DFT results

Crystal & System & Functional & Result \\
\hline
Si(001) surface with a 2×1 surface unit cell and Cl termination & reaction SiH2(g) + Cl* → SiH2Cl* (insertion in a surface bond) at a surface Ge atom next to Si, 2.36 nm² cell & r2SCAN+rVV10 & product-state bond length of the newly formed Si–Ge bond 2.40 Å; product-state bond length of the newly formed Si–Cl bond 2.04 Å \\
otherwise hydrogen-covered germanium (110) surface & reaction SiHCl3(g) → SiHCl2* + Cl* (dissociative adsorption) at two bonded surface atoms (bare Ge and bare Ge), 1.36 nm² cell & r2SCAN+rVV10 & product-state bond length of the newly formed Si–Ge bond 2.40 Å; product-state bond length of the newly formed Cl–Ge bond 2.20 Å \\